harmonic transition-state theory on optB88-vdW//rev-vdW-DF2 gives the reaction chd* → cyclo[CH2CHCHCHCHCH]* + H* on Ir(111) precovered with 1.9 (EtCp) per nm² (1.61 nm² cell, chd: 1,3-cyclohexadiene) (remark: the same calculation in rev-vdW-DF2 missed its lab check on clean surfaces' barriers; any barrier to entering the layer is left out; may be too fast, as any rise to the separated fragments isn't counted) a base-10 logarithm of the reaction probability per incident gas molecule at 300 °C, if not blocked by the layer of 0.0.